First-principles data

pristine Cu₂O(111) surface, reaction CuCl(NH3)* + NH3(g) → CuCl(NH3)2* at a top Cu atom (originally bonded to 1 O), A = 1.24 nm² per surface cell by RPBE//r2SCAN+rVV10 (remark: not checked against measurements; a state may be metastable; another spin state is close in energy; its electronic state is in doubt) → reaction energy of the ligand's uptake -0.48 eV
B-niobium pentoxide, Fe interstitial (Feᵢ) by DD-RSH-CAM (remark: a lower state may be missing; a further charge may be stable; the carriers may be the host's own; a charge may not be stable; this method missed its lab check) → highest stable charge 6 e
cubic yttrium oxide, Ti-on-Y substitution (Ti_Y), Y site with 6 O ligands, mean bond length 2.28 Å, net spin moment 1 μB when the charge is +2 and 0 μB when it is +1, metastable geometry at charge +1 by r2SCAN (remark: one charge would lose its carrier to a band; such energies were too low in their lab check) → vertical emission energy if radiative (electron capture at charge +2) 3.88 eV
baddeleyite (zirconia), Te-on-O substitution (Te_O), charge -1, spin 1/2, on the O site with 3 Zr at a mean 2.09 Å, about C1 symmetry, nucleus: Zr with 7 O at 2.04 to 2.30 Å, 3.07 Å from the atom with the most spin by DD-PBE0 on HSE06 geometries (remark: hardly checked against measurements for such a metal; the orbital term is left out, and may be large; the isotropic part lacks core polarization) → axial ⁹¹Zr hyperfine coupling b (A∥ = a + 2b) -6.44 MHz
tetragonal ordered In₀.₅Al₀.₅P (space group P4̄m2, tetragonal), Ag-on-Al substitution (Ag_Al) by DD-RSH-CAM → distance from the Ag atom to its nearest neighbour, P (charge +2) 2.52 Å, displacement of the Ag atom from the lattice site (charge +2) 1.91 Å, distance from the Ag atom to its nearest neighbour, P (charge 0) 2.45 Å, displacement of the Ag atom from the lattice site (charge 0) 0.12 Å, distance from the Ag atom to its nearest neighbour, P (charge -1) 2.49 Å, displacement of the Ag atom from the lattice site (charge -1) 0.03 Å
sapphire (alumina), Ca-on-Al substitution paired with a C-on-O substitution (Ca_Al–C_O), charge -1, spin 1, about C1 symmetry, nucleus: Ca with 5 O at 2.07 to 2.34 Å and 1 C at 2.34 Å, part of the defect, 2.34 Å from the atom with the most spin by PBEsol on HSE06 geometries (remark: the isotropic part lacks core polarization) → isotropic ⁴³Ca hyperfine coupling a -14.6 MHz, axial ⁴³Ca hyperfine coupling b (A∥ = a + 2b) -3.20 MHz
an isolated pair of neutral La and Re atoms, lowest electronic state found, relative to the separate atoms by scalar-relativistic MP2 (remark: not checked against measurements; lacks spin-orbit coupling, which matters here; far from CCSD(T), as second order isn't enough) → interaction energy (1.5 Å apart) 23.88 eV, interaction energy (1.6 Å apart) 11.95 eV, interaction energy (1.8 Å apart) -0.013 eV, interaction energy (2 Å apart) -3.474 eV
polar orthorhombic (Pca21) HfO2 with Al on 6.25% of the cation sites and Ta on 6.25% of the cation sites, (001) film at 0% biaxial strain, one quasi-random Hf28Al2Ta2O64 cell, uniform polarization reversal with oxygen crossing the cation planes, through Pbcm by r2SCAN+rVV10 → volume per cation site (at the transition state) 31.99 Å³, theoretical band gap (at the transition state) 4.2 eV
monoclinic gallium oxide, W-on-Ga substitution (W_Ga), charge 0, spin 3/2, on the Ga site with 6 O at a mean 2.00 Å, about Cs symmetry, nucleus: Ga with 4 O at 1.83 to 1.87 Å, 3.33 Å from the atom with the most spin by HSE06 (remark: rough, as it's sensitive to the k-mesh; the isotropic part lacks core polarization) → isotropic ⁶⁹Ga hyperfine coupling a 17.5 MHz, axial ⁶⁹Ga hyperfine coupling b (A∥ = a + 2b) 0.74 MHz
amorphous In-Ga-Zn oxide (In:Ga:Zn = 3:2:1), In atom (with a share of the trapped electrons; neighbours O at 2.15, 2.21, 2.28 and 2.58 Å; nearest metal In at 2.79 Å; 4.69 Å from the defect) at interstitial H (charge -1; as a hydroxyl; nearest metals Ga at 2.4 Å, In at 2.8 Å, In at 3.0 Å, In at 3.2 Å and Ga at 3.2 Å) by LAK on r2SCAN geometries (remark: such values missed their lab check, which had only other elements; a learned potential made the glass; it may ionize in a larger cell; metals trap two of the electrons, and in HSE06 such forms are almost never as stable as charge +1; includes a lasting rearrangement of the glass) → quadrupole coupling C_Q of ¹¹⁵In -184 MHz, field-gradient asymmetry η 0.80
a-Ga-Zn-O (cation ratio Ga:Zn = 1:1), Zn atom (bonded to 4 O; 3.01 Å from the defect) at an O vacancy holding two H (charge 0; as two H on metals; the missing O was bonded to 2 Ga and 1 Zn; nearest metals Ga at 1.7 Å, Ga at 2.0 Å, Zn at 2.4 Å, Zn at 3.0 Å and Zn at 3.3 Å) by r2SCAN (remark: such values missed their lab check; a learned potential made the glass) → quadrupole coupling C_Q of ⁶⁷Zn 19.2 MHz, field-gradient asymmetry η 0.31
Co(acac)2(g) + CH₃(g) → Co(CH₃C(O)CHC(CH₂)O)(acac)(g) + CH₄(g), acac: acetylacetonate by transition-state theory with Eckart tunneling on r2SCAN-D4//ωB97X-D3(BJ) (remark: not checked against measurements) → log10 of the rate constant in cm³ molecule⁻¹ s⁻¹ (100 °C, high-pressure limit) -15.1, log10 of the rate constant in cm³ molecule⁻¹ s⁻¹ (200 °C, high-pressure limit) -14.6, log10 of the rate constant in cm³ molecule⁻¹ s⁻¹ (300 °C, high-pressure limit) -14.3, log10 of the rate constant in cm³ molecule⁻¹ s⁻¹ (400 °C, high-pressure limit) -14.0
reaction of SiHCl₃ with CH₃SH to form SiHCl₂SCH₃ and HCl in the gas phase by PBE0-D3(BJ)//ωB97X-D3(BJ) (remark: the same calculation in ωB97M-V missed its lab check on activation energies) → activation enthalpy at 298 K (from separated reactants, singlet path) 91.8 kJ/mol
hydroxylated (001) surface of anatase TiO₂ with 4.7 terminal OH per nm², etch step *Ti + *OH + HI(g) → *Ti-I + H2O(g) (HI turning OH into H2O), A = 1.28 nm² per surface cell by r2SCAN+rVV10 (remark: not checked against measurements; a barrierless path may exist; a better way to the gas may need less; a higher saddle may lie on the way; the saddle covers only a later part of the step; the saddle may be that of another motion) → overall barrier (largest rise from any state to a later one, desorption included) 1.76 eV
gas-phase ion-pair formation e⁻ + SbH2(NEt2) → SbH2⁻ + NEt2⁺ (rearranged) + e⁻ by ωB97M-V//ωB97X-D3(BJ) (remark: not checked against measurements) → thermochemical threshold energy at 0 K 5.73 eV
rhombohedral LaAlO3 (space group R-3c), interstitial Mo by HSE06 (remark: a lower state may be missing; a charge may not be stable; a further charge may be stable; this method missed its lab check) → lowest stable charge -2 e